Computed values

[r²SCAN+rVV10 shifted to the HSE06 gap] tetragonal Ca3Cu2O4I2 [No. 139]: computed onset energy in excess of the band gap E_g = 0.42 eV, energy at which direct absorption first reaches 10 per micrometre = 2.67 eV, direct optical absorption coefficient α at λ = 589 nm = 0.00 per μm, maximum theoretical PV efficiency for a 0.5-micrometer-thick absorber (direct absorption only) = 11.1 %
[r²SCAN+rVV10 shifted to the HSE06 gap] triclinic C12H8Br2CuN2O5 [No. 2]: 589 nm refractive index along an indicatrix axis inclined at 40° to a = 1.63, n (λ = 589 nm, E at 32° to b) = 1.78, index of refraction at 589 nm for light polarized 23° from the c-axis = 1.96
[r2SCAN meta-GGA] triclinic Bi4Ru2O11 [No. 2], 99Ru Mössbauer effect: mean IS (vs. metallic Ru) = 0.00 mm/s
[r²SCAN+U] rhombohedral AgNi2O4 [No. 166]: computed bandgap = 0.00 eV